Calculated properties

tetragonal TiF4 in I4/mmm by DFT-r2SCAN → volumetric mass density 3.36 g/cm^3, atomisation energy per atom 5.21 eV per atom [measured: TiF4 (Pnma): density = 2.798 g/cm³ (293.7 K), cohesive energy = 5.06 eV per atom (heats of formation)]
orthorhombic CsPO3 in Pbcm by r2SCAN+rVV10 → mean atomic volume 20.3 Å^3/atom
FeSbAs in Pmn21, no spin by DFT-r2SCAN → mean atomic volume 17.4 Å^3/atom
triclinic Co3O5 in P-1 by PBE+U → volumetric mass density 5.89 g/cm^3
monoclinic HfCr3MgN5 in P21/m by DFT-r2SCAN → mean atomic volume 9.7 Å^3/atom
hexagonal AgLaO2 in P63/mmc by r2SCANh → computed minimum direct band gap 4.17 eV, volumetric mass density 5.97 g/cm^3, signed distance to the hull of all other phases (positive above) -2 meV/atom
CsAsF6 in R-3 by r2SCAN+rVV10 → enthalpy of formation -2.71 eV per atom
trigonal In2RuSc3 in P-3m1, no spin by DFT-r2SCAN → enthalpy of formation -0.54 eV per atom
tetragonal In5IrK in P4/mmm by DFT-r2SCAN → magnetic moment per atom 0.00 μB/atom
IrPS in Pmn21 by DFT-r2SCAN → volumetric mass density 9.03 g/cm^3, atomisation energy per atom 5.33 eV per atom [measured: IrPS (pyrite type): density = 9.4 g/cm³ (298 K, X-ray density)]
orthorhombic OsTa2 in Cmcm by DFT-PBE → enthalpy of formation -0.28 eV per atom
BaCuO2 in Cmcm by r2SCAN+rVV10 → magnetic moment per atom 0.00 μB/atom
trigonal PtLi2I6 in P-31m by r2SCAN+rVV10 → volumetric mass density 5.47 g/cm^3, atomisation energy per atom 2.72 eV per atom
monoclinic Ni2Li2TeO6 in C2/m by r2SCAN+U → enthalpy of formation -1.59 eV per atom
rhombohedral Be3Fe in R-3m by DFT-r2SCAN → magnetic moment per atom 0.45 μB/atom
trigonal Ni7O8 in P-3m1 by r2SCAN+U → volumetric mass density 6.31 g/cm^3, signed distance to the hull of all other phases (positive above) 53 meV/atom, total DOS at the Fermi energy 0.25 per eV per atom
NaLa2PS2 in P63/mmc by DFT-r2SCAN → computed VBM–CBM gap 1.40 eV
BaMg2P2 in Pnma by DFT-r2SCAN → electronic dielectric permittivity ε_el (r2SCAN meta-GGA) 7.54
TlVF4 in P4/mbm by r2SCAN+U (remark: the magnetic order is undecided) → largest atom-resolved magnetic moment 1.52 Bohr magnetons, magnetization 0.25 T, energetic preference for ferromagnetism over the lowest-lying alternative ordering 0.0 meV per magnetic atom
trigonal RbP3O8 in P-3 by DFT-r2SCAN → volumetric mass density 3.26 g/cm^3, signed distance to the hull of all other phases (positive above) 0 meV/atom, atomisation energy per atom 5.06 eV per atom
monoclinic MoZrI2Br4 in C2/m by r2SCAN+U+rVV10 → computed minimum direct band gap 0.83 eV
triclinic CsOH·4H2O in P1 by r2SCAN+rVV10 → enthalpy of formation -1.16 eV per atom
tetragonal MgCsP in P4/nmm by DFT-r2SCAN → electronic dielectric permittivity ε_el (r2SCAN meta-GGA) 5.90
SrRu2O6 in R32 by DFT-r2SCAN → volumetric mass density 5.73 g/cm^3, atomisation energy per atom 5.01 eV per atom